Calculated properties

When the (010) surface of Ca2N2S (C2/c) (7.7 Å film) is calculated with LDA, the density of states within about 0.2 eV of the Fermi level is 0.509 states/eV per atom.

We ran LAK on a (001) slab of ordered Ga0.2Al0.8N (Immm) (7.2 Å thin film) (remark: doubtful: it includes the strain energy of another functional's geometry) and found that its surface energy is 3.39 J/m².

We ran r2SCAN on the (11-20) surface of GaBAs2 (P3m1) (14.6 Å film) and found that its surface energy is 0.37 J/m².

When a neutral Mn-on-Co antisite in Mn2CoSb (F-43m) (32-atom cell, from the pure elements) is calculated with PET-OMat-S (machine-learned potential), the formation energy is 0.08 eV.

When NaLi2Lu3Rh3Sb3 (Imm2) is calculated with SevenNet-0 (machine-learned potential), the transverse speed of sound in a polycrystal is 1.396 km/s and the elastic Debye temperature is 178.7 K.

We ran r2SCAN on SrEuAg2Cu2Ge4 (C222) and found that its volume is 19.6 Å³ per atom.

We ran BEEF-vdW on HfCoSi3 (Cmmm) and found that its computed band gap is 0.00 eV.

We ran r2SCAN on Cd4HgS3Te2 (Cm) and found that its lattice constant a is 7.536 Å, its lattice constant b is 4.349 Å and its lattice constant c is 18.00 Å.

When Bi at the Te position (site 4 of 8) in ordered Mg0.375Cd0.625Te (Pm) (on 1 of 16 sublattice sites) is calculated with MS0 (remark: doubtful: it includes the strain energy of another functional's geometry), the substitution energy is 2.41 eV.

We ran WC on a (100) slab of SrAs (Immm) (13.7 Å thin film) and found that its computed band gap is 0.00 eV.

We ran r2SCAN on a (001) slab of CoPd2 (Immm) (8.1 Å thin film) and found that its net magnetic moment is 0.98 μB per atom.

We ran HSEsol on a neutral Sn-on-Ga antisite in Au3InGaSn (P21/m) (periodic cell with 24 atoms) and found that its density of states within about 0.4 eV of the Fermi level is 0.297 states/eV per atom.

When Al2GaP3 (C2/m) is calculated with LAK, the density of states within about 0.4 eV of the Fermi level is 0.338 states/eV per atom.

In the lab, FeNi3 (phase not stated) shows a Debye temperature of 400 K (calorimetric, approximate value, specific heat). We ran PBEsol on awaruite (FeNi3) and found that its longitudinal speed of sound in a polycrystal is 6.349 km/s, its transverse speed of sound in a polycrystal is 3.435 km/s and its elastic Debye temperature is 519.6 K.

When O substituting for F (2-fold site) in NaAgTl2F6 (R3) (1 in 18) is calculated with OFR2, the net spin moment of the cell is 1 μB and the largest spin moment on one atom is 0.454 μB.

We ran LDA on a (001) slab of HfPdAu2 (Pmmn) (5.0 Å thin film) (remark: doubtful: it includes the strain energy of another functional's geometry) and found that its surface energy is 1.71 J/m².